| Crystal | Symmetry | Case | Functional | Remark | Result |
|---|---|---|---|---|---|
| interstitial-type O defect near the boundary of non-crystalline Al2O3 on non-crystalline In3GaZn2O8 | - | 1.4 Å into the amorphous Al2O3 from interface 2, bonded to 1 Al + 2 O at charge +2, bonded to 3 Al + 1 In at charge -2, Fermi level at the VBM of amorphous In3GaZn2O8, against O2 molecules | HSE06 hybrid DFT | one site in one model; includes a wider rearrangement of the stack; not checked against measurements | defect formation energy in charge state -2 4.00 eV |
| HfO4Si | I41/amd | Ti-for-Hf substitution paired with a missing O atom (Ti_Hf–v_O), charge 0, atom: Si with 3 O at 1.65 to 1.68 Å, 1.4 Å from the defect | r2SCAN ΔSCF | such values missed their lab check; the frozen core may make Si's shifts 10 to 20% too large | Si 2p core-level shift relative to the perfect crystal -1.18 eV; initial-state Si 2p binding-energy shift with respect to the pristine crystal -0.29 eV; screening contribution to the Si 2p binding-energy shift with respect to the pristine crystal -0.89 eV |
| non-crystalline In–Ga–Zn oxide with [In]:[Ga]:[Zn] = 2:1:1 | - | O atom (bonded to 2 Ga; to 1 In and 2 Ga without the defect; 2.58 Å from the defect) at an O vacancy with one H 3.7 Å away (charge -1; as H on metal; the missing O was bonded to 1 In, 1 Ga and 1 Zn; the metals nearest to the vacant site are In at 2.2 Å, In at 2.6 Å, Ga at 3.3 Å, Zn at 3.6 Å and Ga at 3.8 Å) | r2SCAN meta-GGA | such values missed their lab check; a learned potential made the glass; it may ionize in a larger cell; metals trap two of the electrons, and in HSE06 such forms are almost never as stable as charge +1; includes a lasting rearrangement of the glass | C_Q(¹⁷O) 4.28 MHz; EFG asymmetry parameter η 0.85 |
| non-crystalline In–Ga–Zn oxide with [In]:[Ga]:[Zn] = 1:4:1 | - | O atom (bonded to 3 Ga; 3.34 Å from the defect) at interstitial H (charge -1; as H on metal; nearest metals Ga at 1.6 Å, Zn at 2.7 Å, Ga at 3.1 Å, Ga at 3.2 Å and Zn at 3.3 Å) | r2SCAN meta-GGA | such values missed their lab check; a learned potential made the glass; usually not the lowest form at this charge | C_Q(¹⁷O) 5.26 MHz; EFG asymmetry parameter η 0.60 |
| AlAs (F-43m) with Se replacing 3.12% of the As atoms (6.8×10²⁰ cm⁻³) | - | neutral dopants on a regular lattice, r2SCAN cell of the dopant-free crystal, SOC off | TASK on r2SCAN geometries | not checked against measurements | number of free electrons per dopant atom 1 |
| borosilicate glass with four B to 15 Si (modelled as Si30B8O72) | - | reaction Si-O + H2 → Si-H + H-O of one molecule with one Si-O bond, at one 1.63 Å bond picked as typical, with the attacked Si bonded to 4 O, and the leaving O to 2 Si at an angle of 126° to the bond | r2SCAN+rVV10 | not checked against measurements; the glass is a bond-switching model | relative energy ΔE of the reactant complex (free gas + empty glass = 0) -0.06 eV |
| H-decorated C_Si near the interface of SiO2 on 4H-SiC(11-20) | - | 2.3 Å from interface 1, 4H-SiC side | r2SCAN meta-GGA | one site in one model; not checked against measurements | passivation reaction energy referenced to H2 molecules, with the Fermi level at midgap of 4H-SiC (negative = exothermic) 0.31 eV |
| clean W(110) | - | band of the symmetric C-H stretch of CH3 bonded to Si (one mode per cell) at the reacting site after the step SiMe3(NMe2) → SiMe3* + NMe2*, 1.1 nm² surface cell | DFT (PBEsol) | the product may have lower forms | mean bond length ⟨r⟩ of the stretching bonds 1.105 angstrom |
| reaction 3 MoI4(g) + 2 SiH3N(CH3)2(g) → Mo3Si(s) + SiI4(g) + 2 CH3NCH2(g) + 8 HI(g) | - | - | ωB97M(2) with measured sublimation enthalpies and rev-vdW-DF2's formation energy of the solid | the same calculation in ωB97M-V missed its lab check | ΔH_298K for the reaction -0.08 eV |
| fluorinated monoclinic HfO2(001), with 7.6 bridging F per nm², then modified (O replaced by 2 F: 0.9 per nm²) | - | recoil ejection of HfF3 from the surface, kick along the outward normal to the group HfF3 as a whole with ligands that it shared with its neighbours, which has 4 Hf-O and 3 F-Hf bonds to the surface and whose Hf lies 2.30 Å below the highest atom, 1.06 nm² cell at 0 K, one trajectory after a recoil of 23.94 eV, the departing fragment being the kicked atoms with any ligands that hung on them, less any that have broken away | r2SCAN molecular dynamics | may be off, as the trajectory didn't conserve energy well | restoring (binding) force on the ejecting fragment at 13.29 fs 8.71 eV/Å; restoring (binding) force on the ejecting fragment at 26.16 fs 7.54 eV/Å; restoring (binding) force on the ejecting fragment at 39.89 fs 5.19 eV/Å; restoring (binding) force on the ejecting fragment at 54.9 fs 4.47 eV/Å; restoring (binding) force on the ejecting fragment at 72.59 fs 3.35 eV/Å; restoring (binding) force on the ejecting fragment at 90.39 fs 0.04 eV/Å |
| reaction Al(C2H5)2(EtCp)* → Al(C2H5)(EtCp)* + C2H5* on Al/Ru-terminated RuAl(110) | - | - | RPBE//rev-vdW-DF2 | the top lies below the separated reactants or products | transition-state energy relative to the gas-phase reactant -0.78 eV |
| additional tungsten atom in the amorphous GeS2 matrix | - | charge state q = 0, arithmetic mean over cells | r2SCAN+rVV10 on r2SCAN geometries | not checked against measurements; a learned potential made the glass; a saddle is unconfirmed; the guest binds to a flaw of the glass in some cells; a lower path may be missing | ΔE‡ for 10 Å migration from the lowest-energy site 4.71 eV |
| hydroxylated anatase TiO2(001) with 4.7 terminal OH/nm² | - | reaction O-H* + Ti(OEt)4 → O-Ti(OEt)3* + EtOH (first ligand exchange), 1.28 nm² supercell | ωB97M-V//r2SCAN+rVV10 | not checked against measurements; other bonds change too; the path is probably at a poor site | overall reaction energy, from separated reactants to separated products -0.97 eV; energy required to desorb the gaseous product 0.61 eV |
| Sr and Ge co-doped wurtzite GaN (4.17% and 4.17% of cation sites, respectively) | - | zero stress, one Ga44Sr2Ge2N48 SQS supercell, coherent switching path through the planar layered-hexagonal structure | r2SCAN+rVV10 | this method missed its lab check; real films switch at far lower fields | intrinsic switching field from the maximum slope of the energy path, forward 42.5 MV/cm; intrinsic coercive field for backward switching, from the steepest slope of the energy path 43.0 MV/cm |
| cleavage of SiH2I2* into SiH2I* + I* on a NbSi2(10-12) slab terminated by Si and pre-covered by 7.8 CH3 per nm² | - | supercell area of 1.53 nm² | rev-vdW-DF2 | not checked against measurements; the surface itself rearranges; an adsorbed state may be short-lived; it may split as it lands; may include a further rebuilding of the surface | Δ_rE for separately adsorbed species -0.84 eV |
| Ag | Fm-3m | Pb solute atom at an Ag lattice site, coherent TB on (111),, relative to the bulk site | PBEsol on rescaled r2SCAN geometries (VASP) | not checked against measurements | segregation energy in a hexagonally stacked layer 0.0 Å from the fault centre -0.034 eV; E_seg (cubic stacking, 2.4 Å from the fault midplane) -0.020 eV |
| Zn2SnO4 (P4122) with Al at 1.5×10²¹ cm⁻³ on 6.25% of Zn sites | - | ordered array of neutral impurities, 6 nearest-neighbor O, pure host's r2SCAN lattice, local symmetry 2, spin-orbit coupling neglected | LAK on r2SCAN geometries | not checked against measurements | height of the Fermi level above the conduction band bottom 1.342 eV |
| gaseous BCl2(O2CH) | - | name: dichloro(formato)borane | G0W0@ωB97X-D3(BJ)//ωB97X-D3(BJ) | - | ionization energy of occupied level 7, counted from the highest, degenerate levels grouped 14.7 eV; ionization energy of occupied level 8, counted from the highest, degenerate levels grouped 15.3 eV; ionization energy of occupied level 9, counted from the highest, degenerate levels grouped 16.8 eV; ionization energy of occupied level 10, counted from the highest, degenerate levels grouped 16.9 eV; ionization energy of occupied level 11, counted from the highest, degenerate levels grouped 17.7 eV; ionization energy of occupied level 12, counted from the highest, degenerate levels grouped 19.1 eV |
| gaseous VCl3(NHtBu) | - | name: (tert-butylamido)trichlorovanadium | ωB97M-V//ωB97X-D3(BJ) | not checked against measurements; the double hybrid and the other functionals disagree; the ion is at best metastable | IP_ad 8.59 eV |
| monoclinic O2Zr | - | vanadium-for-Zr substitution, charge -1, spin 1, about C1 symmetry, nucleus: O with 2 Zr at 2.03 to 2.11 Å and 1 V at 2.05 Å, 2.05 Å from the atom with the most spin | HSE06 hybrid DFT | - | smallest-magnitude principal value of the ¹⁷O hyperfine tensor 1.03 MHz; intermediate-magnitude principal value of the ¹⁷O hyperfine tensor 3.53 MHz; oxygen-17 hyperfine interaction tensor eigenvalue farthest from zero 6.15 MHz; core correction A_1c to the ¹⁷O Fermi-contact hyperfine coupling 0.41 MHz |
| RuSi | Pm-3m | Sb migration by the interstitial mechanism | RPBE on r2SCAN geometries | not checked against measurements | activation energy for migration in three dimensions 2.33 eV; dissolution energy of Sb at the rate-limiting saddle point (reference: bulk antimony) 10.74 eV |
| bare Ir(111) | - | band of the antisymmetric C-H stretch of CH2 bonded to C and Ir (one mode per cell) at the reacting site after the step ZnEt* → Zn* + Et* (earlier: ZnEt2 dissociates at its bond to Et), 1.0 nm² cell | DFT (PBEsol) | the product may have lower forms | mean bond length ⟨r⟩ of the stretching bonds 1.104 angstrom |
| O6Pb2TiZr | R3m | Rh-for-Ti substitution (Rh_Ti) | DD-RSH-CAM | - | d_NN(Rh–O) at q = 0 1.94 angstrom; distance of the Rh atom from the lattice site, charge 0 0.15 angstrom; d_NN(Rh–O) at q = -1 2.02 angstrom; distance of the Rh atom from the lattice site, charge -1 0.15 angstrom; d_NN(Rh–O) at q = -2 2.06 angstrom; distance of the Rh atom from the lattice site, charge -2 0.12 angstrom |
| 8-formula-unit SrTiO3 perovskite supercell with 4 Ba substituted for Sr | - | one quasi-random cell, (111) film clamped to the lattice of SrRuO3, space group Cc, pseudocubic axes a ≤ b ≤ c | DFT-LDA | the same calculation in r2SCAN+rVV10 missed its lab check; for one orientation of the dopants; the cell is polar, so this may be a frozen ferroelectric's response; r2SCAN+rVV10 missed a lab check of how strain shifts anatase's soft mode; omits the quantum motion that keeps real SrTiO3 non-polar | soft-mode frequency along the a axis 80 cm^-1; soft-mode wavenumber along b 80 cm^-1; soft TO mode frequency for E ∥ c 74 cm^-1; soft-mode fraction of the ionic dielectric tensor component ε_ion,aa 0.32; soft-mode fraction of the ionic dielectric constant along b 0.32; fraction of the c-axis ionic permittivity due to the soft mode 0.77 |